{"compound": "MgPu2Br6", "space_group": "C2/m, no. 12", "method": "r²SCAN+rVV10", "net moment μ_net of the free-standing layer [μB per formula unit]": 12, "single-layer thickness (outermost atoms, center to center) [Å]": 4.06, "relaxation strain of the exfoliated layer [%]": 0.0, "interlayer spacing in the crystal [Å]": 6.74, "shortest distance between atoms in adjacent layers [Å]": 3.81}
{"compound": "Cr2TaSe6", "space_group": "C2/m", "method": "r²SCAN+rVV10", "net moment μ_net of the free-standing layer [μB per formula unit]": 5.43, "single-layer thickness (outermost atoms, center to center) [Å]": 3.18, "interlayer spacing in the crystal [Å]": 6.18, "shortest distance between atoms in adjacent layers [Å]": 3.64}
{"compound": "MnPd2Te6", "space_group": "C2/m, no. 12", "method": "r²SCAN+rVV10", "net moment μ_net of the free-standing layer [μB per formula unit]": 3.03, "single-layer thickness (outermost atoms, center to center) [Å]": 3.00, "interlayer spacing in the crystal [Å]": 5.96, "shortest distance between atoms in adjacent layers [Å]": 3.58}
{"compound": "CrP2S6", "space_group": "R3", "method": "r²SCAN+rVV10", "net moment μ_net of the free-standing layer [μB per formula unit]": 2, "single-layer thickness (outermost atoms, center to center) [Å]": 3.20, "relaxation strain of the exfoliated layer [%]": 0.0, "interlayer spacing in the crystal [Å]": 6.30, "shortest distance between atoms in adjacent layers [Å]": 3.65}
{"compound": "Mn2TaSe6", "space_group": "C2/m, no. 12", "method": "r²SCAN+rVV10", "net moment μ_net of the free-standing layer [μB per formula unit]": 6.87, "single-layer thickness (outermost atoms, center to center) [Å]": 3.07, "interlayer spacing in the crystal [Å]": 5.98, "shortest distance between atoms in adjacent layers [Å]": 3.61}
{"compound": "CrBrCl2", "space_group": "C2/m, no. 12", "method": "r²SCAN+U+rVV10", "net moment μ_net of the free-standing layer [μB per formula unit]": 3, "single-layer thickness (outermost atoms, center to center) [Å]": 2.89, "relaxation strain of the exfoliated layer [%]": 0.0, "interlayer spacing in the crystal [Å]": 5.88, "shortest distance between atoms in adjacent layers [Å]": 3.68}
{"compound": "Fe2NbTe3", "space_group": "P2_1/m, no. 11", "method": "r²SCAN+rVV10", "net moment μ_net of the free-standing layer [μB per formula unit]": 4.78, "single-layer thickness (outermost atoms, center to center) [Å]": 3.97, "relaxation strain of the exfoliated layer [%]": 0.0, "interlayer spacing in the crystal [Å]": 7.11, "shortest distance between atoms in adjacent layers [Å]": 3.90}
{"compound": "Mn3FeCl8", "space_group": "C2/m, no. 12", "method": "r²SCAN+U+rVV10", "net moment μ_net of the free-standing layer [μB per formula unit]": 19, "single-layer thickness (outermost atoms, center to center) [Å]": 2.80, "relaxation strain of the exfoliated layer [%]": 0.0, "interlayer spacing in the crystal [Å]": 5.82, "shortest distance between atoms in adjacent layers [Å]": 3.68}
{"compound": "Y8C3S", "space_group": "R-3m, no. 166", "method": "r²SCAN+rVV10", "net moment μ_net of the free-standing layer [μB per formula unit]": 3.94, "single-layer thickness (outermost atoms, center to center) [Å]": 2.80, "relaxation strain of the exfoliated layer [%]": -0.9, "interlayer spacing in the crystal [Å]": 6.11, "shortest distance between atoms in adjacent layers [Å]": 3.86}
{"compound": "MnPS4", "space_group": "C2/m, no. 12", "method": "r²SCAN+rVV10", "net moment μ_net of the free-standing layer [μB per formula unit]": 2.08, "single-layer thickness (outermost atoms, center to center) [Å]": 2.58, "relaxation strain of the exfoliated layer [%]": 0.0, "interlayer spacing in the crystal [Å]": 5.67, "shortest distance between atoms in adjacent layers [Å]": 3.63}
{"compound": "Cr2Te2IBr", "space_group": "Pmm2", "method": "r²SCAN+rVV10", "net moment μ_net of the free-standing layer [μB per formula unit]": 6.09, "single-layer thickness (outermost atoms, center to center) [Å]": 6.02, "interlayer spacing in the crystal [Å]": 8.09, "shortest distance between atoms in adjacent layers [Å]": 3.96}
{"compound": "Co3CrO8", "space_group": "C2/m, no. 12", "method": "r²SCAN+U+rVV10", "net moment μ_net of the free-standing layer [μB per formula unit]": 3, "single-layer thickness (outermost atoms, center to center) [Å]": 1.90, "relaxation strain of the exfoliated layer [%]": -0.2, "interlayer spacing in the crystal [Å]": 4.39, "shortest distance between atoms in adjacent layers [Å]": 2.96}
{"compound": "BaZnAl", "space_group": "Cmcm, no. 63", "method": "r²SCAN+rVV10", "net moment μ_net of the free-standing layer [μB per formula unit]": 0.19, "single-layer thickness (outermost atoms, center to center) [Å]": 5.78, "interlayer spacing in the crystal [Å]": 10.02, "shortest distance between atoms in adjacent layers [Å]": 4.70}
{"compound": "PuBr3", "space_group": "C2/m, no. 12", "method": "r²SCAN+rVV10", "net moment μ_net of the free-standing layer [μB per formula unit]": 5, "single-layer thickness (outermost atoms, center to center) [Å]": 4.41, "interlayer spacing in the crystal [Å]": 6.34, "shortest distance between atoms in adjacent layers [Å]": 3.87}
{"compound": "PaHSeCl", "space_group": "R3m, no. 160", "method": "r²SCAN+rVV10", "net moment μ_net of the free-standing layer [μB per formula unit]": 1, "single-layer thickness (outermost atoms, center to center) [Å]": 3.58, "relaxation strain of the exfoliated layer [%]": 0.0, "interlayer spacing in the crystal [Å]": 6.55, "shortest distance between atoms in adjacent layers [Å]": 3.74}
{"compound": "PaHCl", "space_group": "R-3m", "method": "r²SCAN+rVV10", "net moment μ_net of the free-standing layer [μB per formula unit]": 0.94, "single-layer thickness (outermost atoms, center to center) [Å]": 7.47, "relaxation strain of the exfoliated layer [%]": 0.0, "interlayer spacing in the crystal [Å]": 10.49, "shortest distance between atoms in adjacent layers [Å]": 3.61}
{"compound": "PuI2", "space_group": "P6_3mc, no. 186", "method": "r²SCAN+rVV10", "net moment μ_net of the free-standing layer [μB per formula unit]": 6, "single-layer thickness (outermost atoms, center to center) [Å]": 3.98, "relaxation strain of the exfoliated layer [%]": 0.2, "interlayer spacing in the crystal [Å]": 7.38, "shortest distance between atoms in adjacent layers [Å]": 4.20}
{"compound": "CrOBr", "space_group": "Pmmn", "method": "r²SCAN+U+rVV10", "net moment μ_net of the free-standing layer [μB per formula unit]": 3, "single-layer thickness (outermost atoms, center to center) [Å]": 5.34, "relaxation strain of the exfoliated layer [%]": 0.0, "interlayer spacing in the crystal [Å]": 8.22, "shortest distance between atoms in adjacent layers [Å]": 3.84}
{"compound": "Ag(NO3)2", "space_group": "P21/c", "method": "r²SCAN+rVV10", "net moment μ_net of the free-standing layer [μB per formula unit]": 1, "single-layer thickness (outermost atoms, center to center) [Å]": 4.13, "interlayer spacing in the crystal [Å]": 4.16, "shortest distance between atoms in adjacent layers [Å]": 2.73}
{"compound": "Cr3TiTe8", "space_group": "R-3m, no. 166", "method": "r²SCAN+rVV10", "net moment μ_net of the free-standing layer [μB per formula unit]": 7.66, "single-layer thickness (outermost atoms, center to center) [Å]": 3.42, "relaxation strain of the exfoliated layer [%]": -1.9, "interlayer spacing in the crystal [Å]": 6.64, "shortest distance between atoms in adjacent layers [Å]": 3.95}
{"compound": "CaCo2Mn4O12", "space_group": "P1, no. 1", "method": "r²SCAN+U+rVV10", "net moment μ_net of the free-standing layer [μB per formula unit]": 12, "single-layer thickness (outermost atoms, center to center) [Å]": 7.38, "relaxation strain of the exfoliated layer [%]": 0.0, "interlayer spacing in the crystal [Å]": 9.89, "shortest distance between atoms in adjacent layers [Å]": 3.00}
{"compound": "C10H12CuN2O8S2", "space_group": "P2_1/c, no. 14", "method": "r²SCAN+rVV10", "net moment μ_net of the free-standing layer [μB per formula unit]": 1, "single-layer thickness (outermost atoms, center to center) [Å]": 6.99, "interlayer spacing in the crystal [Å]": 7.76, "shortest distance between atoms in adjacent layers [Å]": 2.16}
{"compound": "Co2SeS3", "space_group": "P-3m1, no. 164", "method": "r²SCAN+rVV10", "net moment μ_net of the free-standing layer [μB per formula unit]": 0.38, "single-layer thickness (outermost atoms, center to center) [Å]": 2.93, "interlayer spacing in the crystal [Å]": 4.90, "shortest distance between atoms in adjacent layers [Å]": 3.07}
{"compound": "Mn2RhS6", "space_group": "C2/m, no. 12", "method": "r²SCAN+rVV10", "net moment μ_net of the free-standing layer [μB per formula unit]": 5.78, "single-layer thickness (outermost atoms, center to center) [Å]": 2.76, "interlayer spacing in the crystal [Å]": 5.54, "shortest distance between atoms in adjacent layers [Å]": 3.43}